Si, vacancy–Se complex (Vac(Si)–Se(Si)), charge state 0, S = 1, approximately C_3v symmetry
functional: DD-PBE0 on HSE06 geometries
remark: the ground state is unsure
integrated spin density summed over all Se sites: 0.02 electrons
integrated spin density summed over all Si sites: 1.98 electrons